Simulation summary

SevenNet-0 (machine-learned potential) run on Ce2AsO2 (space group I4/mmm) finished: Hill-averaged shear modulus G_H = 31.06 GPa, modulus of elasticity (Hill average) = 82.79 GPa, elastic stiffness coefficient c11 = 160.4 GPa, elastic stiffness coefficient c12 = 67.42 GPa, elastic stiffness coefficient c13 = 46.20 GPa, elastic stiffness coefficient c33 = 116.3 GPa
PBE run on mercury zinc sulfide HgZnS2 (space group P3m1), +2% axial strain along [11-20] at fixed cross-section finished: energy relative to the unstrained structure = 2.048 meV per atom, uniaxial stress (+ tensile, − compressive) = 1.542 GPa
PET-OMAD-S (machine-learned potential) run on SiGe7 (space group P-43m), biaxially strained by -0.8% in the (111) plane finished: average volume per atom = 22 Å^3/atom
LDA run on Zn2BNbAs4 (space group I-4) (remark: doubtful: it includes the strain energy of another functional's geometry) finished: formation energy from the elements = 0.1 eV per atom
PBEsol run on Zn6S2Se3Te (space group P3m1), +3% shear strain between [0001] and [1-100] finished: mean nearest-neighbor separation = 2.392 Å, shortest Zn–X distance (X in the first shell) = 2.304 Å, longest Zn bond length in the first coordination shell = 2.616 Å
PBE run on Ga3B2P3Sb2 (space group R3m), at 4 GPa finished: volume change = -4.824 %
PBEsol0 run on potassium copper arsenide K2CuAs (space group Cmcm) finished: computed E_g^dir = 2.487 eV
MACE-MPA-0 (machine-learned potential) run on indium gallium aluminum phosphide InGa2AlP4 (space group Amm2), biaxially strained by -3% in the (100) plane finished: average volume per atom = 22 Å^3/atom